Computed values

formula	system	theory	remark	activation energy of the vacancy hop relative to Ta's own (barrier difference less binding) [eV]
Ga on Ta's site in amorphous Ir45Ta55	mean over sites	r²SCAN	this method missed its lab check; a learned potential made the glass; some hops end in hardly any well; only 2 sites gave a value; sites were chosen for an easy hop of the host's atom	-0.11